{"formula": "cluster of 4 Nb atoms on the bare ZrN(100) surface", "case": "lowest-energy 3D or upright configuration", "xc": "r2SCAN+rVV10", "remark": "the program warned about an electronic state", "shortest Nb-Nb distance within the cluster [Å]": 2.17, "shortest distance to a surface N atom [Å]": 2.09, "net Bader charge on the cluster [e]": -0.07, "net Hirshfeld spin moment on the cluster [μB]": 0.9, "adhesion energy against the free cluster frozen in this shape (positive if bound) [eV]": 7.62}
{"formula": "Nb ad-cluster of 6 atoms on Rh(111)", "case": "lowest-energy 3D or upright configuration", "xc": "GGA-PBEsol", "shortest Nb-Nb distance within the cluster [Å]": 2.57, "shortest distance to a surface Rh atom [Å]": 2.32, "net Bader charge on the cluster [e]": 3.19, "net Hirshfeld spin moment on the cluster [μB]": 0.0, "adhesion energy against the free cluster frozen in this shape (positive if bound) [eV]": 22.64}